Crystal	Symmetry	System	Theory	Remark	Result
wurtz-stannite Cu2MgSiS4	-	(1 2 0) surface, terminated by CuS over Mg, S and S, from the bulk band edges	hybrid DFT (HSE06)	-	valence band maximum below the vacuum level 5.75 eV
Zr(PO4)F	C2/c, monoclinic	native F interstitial	r2SCAN with HSE06 band edges	-	zero-phonon line (ZPL) for electron capture at q = 0 5.20 eV; relaxation energy E_rel (electron capture, initial charge 0) 2.50 eV; average vibrational quantum for electron capture by a centre of charge 0 62 meV; classical energy barrier to non-radiative electron capture by the defect in charge state 0 0.73 eV; vertical emission energy for radiative electron capture by the 0 state 2.70 eV; luminescence band width at 300 K for capture of an electron by the defect with charge 0 1.02 eV
delafossite CuInO2	R-3m, rhombohedral	native O interstitial	r2SCAN with HSE06 band edges	-	zero-phonon line (ZPL) for electron capture at q = +1 1.03 eV; relaxation energy E_rel (electron capture, initial charge +1) 0.19 eV; vertical emission energy for radiative electron capture by the +1 state 0.84 eV; luminescence band width at 300 K for capture of an electron by the defect with charge +1 0.23 eV
Ba3Si2B6O16	P-1, triclinic	O vacancy defect, Wyckoff position 2i (0.37, 0.95, 0.2)	r2SCAN with HSE06 band edges	further charges may be stable	emission bandwidth at 300 K for hole capture by a center of charge +1 1.17 eV
K4(H2P2O7)2·H2O	C2/c	interstitial H, in the growth that favours it most	r2SCAN with HSE06 band edges	-	formation energy (EF = Eg/2) 1.24 eV
Au2In	I4/mmm	(101) surface, ending in half a plane of In over Au	DFT (r2SCAN)	-	out-of-plane displacement of outer indium atoms (positive away from the slab centre) -1.35 Å
In3PO4	P63	Mg on In's site	r2SCAN with HSE06 band edges	-	(0/+) level relative to the valence band maximum 0.68 eV; (0/+) level's depth below the conduction band minimum 0.50 eV; (-/0) level relative to the valence band maximum 0.82 eV; (-/0) level's depth below the conduction band minimum 0.37 eV
Zr8C5N3	R-3m, rhombohedral	-	DFT (r2SCAN)	-	volume 12.7 A^3/atom